DFT results

With r²SCAN, we obtain for Ag2HgSiTe3S in Cm an ε_elec from r2SCAN of 9.74.
Calculations on Ge3As2Te6 in R-3m, #166 with r²SCAN yield a density ρ of 6.13 g/cm³, a formation energy ΔE_cp relative to the most competing phases of 60 meV/atom and a cohesive energy (E_coh) of 2.80 eV per atom. In experiments on it, the density is 6.29 g/cm³ (trigonal, X-ray density).
Calculations on NiAs-type BiPt with r2SCAN with the RPA's correction yield a RPA-corrected average energy of a set of vacancies of 1.36 eV.
With G0W0 with spin-orbit coupling, we obtain for 4H-ZnS in P63mc a calculated bandgap of 3.70 eV. Measurements on it find a band gap of 3.85 eV (4H).
Calculations on ordered Ba0.5Sr0.5La4Si3O13 in P3, #143 with r²SCAN yield a density ρ of 5.32 g/cm³, a formation energy ΔE_cp relative to the most competing phases of 1 meV/atom and a cohesive energy (E_coh) of 6.82 eV per atom.
Calculations on ordered Zr0.5Ti0.5N in P4/mmm, #123 with r²SCAN yield a bulk modulus B of 272 GPa.
With r²SCAN, we obtain for Sc3Ba4O10 in I4/mmm, #139 a shear modulus of 47 GPa and a Young's modulus of 125 GPa.
Calculations on a neutral V(O) center in Ni4MgO6 in Cmcm, #63 (oxygen chemical potential at its upper limit) with r²SCAN yield a formation enthalpy of 2.32 eV.
With r²SCAN, we obtain for Co7Pt in Fm-3m a shear modulus of 100 GPa and a Young's modulus of 259 GPa.
With HISS, we obtain for ordered In0.875Ga0.125AsF6 in R-3, #148 a calculated electronic band gap at the HISS level of 5.08 eV.
Calculations on the (001) surface of ZrVSi in P4/nmm with GGA-PBEsol yield an electron work function of 3.00 eV.
With r²SCAN, we obtain for Cr47C48Sb in P-62m, #189 an average volume per atom of 8.3 Å³/atom.
With PBE0, we obtain for CaZrB2O6 in R-3, #148 a calculated bandgap of 7.12 eV.
Calculations on Cu3PSe4 in I-42m with r²SCAN yield a net magnetic moment μ of 0.00 μ_B/atom.
With r2SCAN+U, we obtain for Li6Co5P8O28 in P-1, #2 a ΔG_OH* of 1.68 eV, an overpotential for the oxygen evolution reaction (OER) of 1.07 V, a reaction Gibbs energy ΔG of the OH-to-O step of 2.30 eV and an absolute deviation of the OH* → O* reaction free energy from 1.6 eV of 0.70 eV.
Calculations on La3CuGeSe7 in P63 with r²SCAN yield a calculated bandgap of 1.57 eV. When it is measured, the band gap is 2.0 eV (hexagonal, approximate value).